First-principles data

Task: estimate the PBEsol ΔSCF on r²SCAN+rVV10 geometries result for a C atom (in C4H12NSi; bonded to 2 H, N and C; one of 2 alike) of reacted SiH3(NEt2) (split into C4H12NSi (on Al and O) and H (on Al)) on Al₂O₃(0001) (α phase, clean surface) (areal coverage of 0.73 per square nanometer) (remark: not checked against measurements; other products may be lower).
Answer: core-level C 1s binding-energy shift (relative to C bonded to 2 H, N and C in gaseous SiH3(NEt2)) -0.37 eV

Q: What does ωB97M-V/SMD//B3LYP-D4 give for Si-N bond scission by aqueous HF in SiF₃-NH₂ (a model cluster for Si3N4) (explicit solvation by 3 further H2O, 1 mol dm⁻³ etchant, by an associative mechanism) (remark: this method missed its lab check)?
A: The relative electronic energy of the pre-reactive complex (separated reactants set to zero) is -22.2 kJ mol⁻¹, the ΔE_elec of TS1 (Si–F formation, 2 H transfers) vs. separated reactants is -21.7 kJ mol⁻¹, the electronic energy of INT1 (adduct) relative to the isolated reactants is -70.2 kJ mol⁻¹, the relative electronic energy of TS2 (H transfer, separated reactants as zero) is -68.5 kJ mol⁻¹, the electronic energy of the second intermediate (adduct) relative to the isolated reactants is -114.9 kJ mol⁻¹ and the electronic energy of the third transition state (formation of the Si–O bond) with respect to the isolated reactants is -106.7 kJ mol⁻¹.

Q: What does PBEsol give for anatase TiO₂ co-doped with 1 Bi and 1 Ta on Ti sites per 8 formula units (lowest-energy arrangement identified, zero stress, space group P1, ideal anatase setting with a ≤ b, monodomain, clamped (constant-strain) response at 0 K) (remark: the same calculation in r2SCAN+rVV10 missed its lab check; the cell is polar, so this may be a frozen ferroelectric's response)?
A: The average static dielectric constant is 44.6, the static κ along the a axis is 55.5, the static κ along the b axis is 49.6 and the static dielectric constant along c is 28.9.

Task: estimate the ωB97M-V/SMD//B3LYP-D4 with 12 explicit outer waters plus a DLPNO-CCSD(T) correction found without them result for the aqueous equilibrium [Pt(H2O)4]²⁺ + C2H8N2 ⇌ [Pt(C2H8N2)(H2O)2]²⁺ + 2 H2O (ligand, in any protonation state: ethylenediamine) (remark: the same calculation in ωB97M-V/SMD missed its lab check; the method's mean absolute error on like measurements is 2.3 log units; a structure keeps a stray imaginary mode).
Answer: log₁₀ K_bind (25 °C) 31.1

Q: What does transition-state theory on optB88-vdW//r²SCAN+rVV10 give for the reaction Hf(NMe2)4 → C8H23HfN4* + H* (by C-H scission; Hf(NMe2)4 = tetrakis(dimethylamido)hafnium) at a full inhibitor layer of 3-hexyne (bound by hexyne → C6H9* + ½ H2; 3.3 per nm²), less one molecule per cell, on bare molybdenum(110) (surface cell area 1.54 nm², p = 10 Pa) (remark: not checked against measurements; with estimated vibrations)?
A: The Arrhenius Ea of the reaction from the adsorbed state at 250 °C is 0.62 eV, the log10 of the rate constant from the adsorbed state in s⁻¹ at 250 °C is 3.2, the lg(k_rev/s⁻¹), T = 250 °C is 4.2 and the log10 γ (γ = reaction probability per collision) at 250 °C is -7.1.

Task: estimate the r²SCAN+rVV10 result for Si(100)-(2×1) with one Br on each dimer atom and adsorbed NH₃ (molecularly adsorbed at 0.85 per nm²).
Answer: minimum non-bonding separation of adsorbate N from surface Br 3.40 angstrom and largest N-H bond length change upon adsorption 0.001 angstrom

Q: What does LAK on r²SCAN geometries give for an O atom (neighbours Ga at 1.80 Å (which has 3 O), Zn at 1.94 Å (4 O), Zn at 2.01 Å (4 O); 1.85 Å from the defect) at an O vacancy (charge +1; the missing O was bonded to 2 Ga and 1 Zn; nearest metals Ga at 1.6 Å, Ga at 1.9 Å, Zn at 2.1 Å, Zn at 3.8 Å and Ga at 3.8 Å) in amorphous mixed oxide of indium, gallium and zinc in the atomic proportions 1:3:2 (remark: not checked against measurements; a learned potential made the glass; this form is never the stable one in HSE06)?
A: The A_iso(¹⁷O) is -52.9 MHz, the smallest-magnitude ¹⁷O A-tensor principal component is -40.0 MHz, the ¹⁷O hyperfine coupling Ayy (intermediate-magnitude principal value) is -40.6 MHz and the ¹⁷O hyperfine principal value (largest in magnitude) is -78.1 MHz.

Task: estimate the HSE06 ΔSCF on r²SCAN+rVV10 geometries result for an N atom (in C7H14HfN3; bonded to 2 C and Hf; accepting an H bond from N) of the adsorbed product of the step N-Hf(C5H5)(NMe2)2* + N2H4 → N-Hf(C5H5)(NMe2)(NHNH2)* + HNMe2 (earlier: HfCp(NMe2)3 binds at N-H and loses NMe2 as HNMe2) on NH₂/NH-terminated β-Si₃N₄(0001) with 6.0 NH₂ nm⁻² and 6.0 NH nm⁻² (areal coverage of 0.67 per square nanometer) (remark: not checked against measurements; the product may have lower forms).
Answer: XPS N 1s chemical shift referenced to N bonded to 2 C and one Hf in gaseous tris(dimethylamido)cyclopentadienylhafnium -1.32 eV

Task: estimate the RPBE result for a single Ir adatom on 1.5% biaxially tensile-strained Co(0001).
Answer: shortest adatom–Co bond length at the global-minimum site 2.36 angstrom, vertical adatom height in the most favourable adsorption site, referenced to the clean surface's outermost atom 1.81 angstrom, Bader charge in the most favourable adsorption site -0.47 e, unsigned Hirshfeld spin moment of the adatom in its ground-state adsorption site 1.46 μB and hcp−fcc hollow-site energy difference -0.119 eV

Task: estimate the PBE0-D3(BJ) on r²SCAN+rVV10 geometries result for one Ar atom in amorphous-phase Si₂N₂O (remark: not checked against measurements; a learned potential made the glass).
Answer: 5-cell median of the bottleneck energy on the easiest permeation path through the glass, relative to the permeant in vacuum 4.76 eV

Task: estimate the LAK result for W₂CoB₂ [Immm, #71] (remark: not checked against measurements).
Answer: ballistic conductance per unit area across the (001) plane 0.552 ×10¹⁵ S/m², ballistic conductance per unit area across the (100) plane 0.731 ×10¹⁵ S/m², ballistic conductance per unit area across the (010) plane 0.858 ×10¹⁵ S/m², ballistic conductance per unit area across the (110) plane 0.762 ×10¹⁵ S/m², ballistic conductance per unit area across the (101) plane 0.706 ×10¹⁵ S/m² and ballistic conductance per unit area across the (011) plane 0.783 ×10¹⁵ S/m²

Q: What does ωB97X-D3(BJ) give for the gas-phase reaction HfCl4 + SiH3OSiOSiH3 → Hf(SiCl(OSiH3)2)Cl3 (second reactant: a molecular model of a twofold Si, which is a silylene; surface modeled: silica)?
A: The entropy of the singlet transition state for step 1 of 2 relative to the separated reactants at 298 K and 1 bar is -168.4 J/(mol K) and the ZPE correction to the TS enthalpy relative to the isolated reactants (singlet surface, step 1 of 2) is 3.2 kJ mol⁻¹.

Task: estimate the rev-vdW-DF2 result for hfac adsorbed on Al-terminated θ-CuAl2(001) (hfac: hexafluoroacetylacetonate) (remark: this method missed its lab check; the surface itself rearranges).
Answer: ΔEf [H₂O(g)/CH₄(g)/HF(g)/H₂(g) reference] 6.24 eV

Task: estimate the PBEsol + a Boltzmann-Landauer line model result for a polycrystalline hcp Ru interconnect line with a 1 nm nonconducting liner (trench twice as deep as wide, 295 K, diffuse walls, no grain boundaries) (remark: not checked against measurements; some of the line model's inputs missed their lab checks).
Answer: resistance per length, 12 nm wide trench 409 Ω/μm

Task: estimate the LC-ωPBE-D3(BJ)/SMD//B3LYP-D4 with no outer waters and a literature proton hydration energy result for TaO(OH)₃(H₂O)₂(aq) + H⁺ + NCS⁻ = Ta(NCS)(OH)₄(H₂O)(aq) + H₂O (ligand, in any protonation state: thiocyanate) (remark: not checked against measurements, and ωB97M-V/SMD's mean absolute error on binding constants is 8.1 log units).
Answer: decadic logarithm of Keq at 25 °C 10.0

Task: estimate the r²SCAN+rVV10 result for Mo in an interstitial position in γ-indium monoselenide (remark: the spin is unsure; a lower state may be missing).
Answer: number of unpaired spins in charge state +3 3, number of unpaired spins in charge state +2 4 and number of unpaired spins in charge state +1 5